Computed values

Pb2K2AsSb [P3m1], neutral Sb vacancy (V_Sb), 24 atoms per supercell, pure elements as reference | DFT (r2SCAN) (remark: doubtful) | formation energy: 1.76 eV
Zn2SiGeP4 [I-4] | DFT (PBEsol) (remark: doubtful) | mean electronic relative permittivity: 11.54 | long-wavelength refractive index (mean over directions): 3.398
Al6Fe [Cmcm], Sn at the Fe position (Sn_Fe), on 1 of 4 sublattice sites | hybrid DFT (HSE06) | substitution energy: 3.00 eV
RhIrBaB2(100) [I-4m2], d_slab = 3.9 Å | HSE12s (remark: doubtful: it includes the strain energy of another functional's geometry) | surface energy: 1.55 J/m²
Ni3P (trinickel phosphide) [Cmcm], (001) surface plane, d_slab = 16.4 Å | r2SCAN+rVV10 | surface energy: 2.46 J/m²
Al3RhMg3Si2 [P-62m] | PET-MAD-S 1.6 (machine-learned potential) | bulk modulus: 84 GPa
Ga2Ru2Sc(100) [P4/mbm], d_slab = 10.6 Å | hybrid DFT (HSE06) | work function: 4.43 eV
Sn2Se3 (tin sesquiselenide) [R-3c], (10-11) surface plane, d_slab = 8.7 Å | DFT (r2SCAN) | mean distance to the nearest neighbour: 2.647 Å | distance between the film's outermost nuclei: 7.862 Å | shortest distance between two atoms: 2.555 Å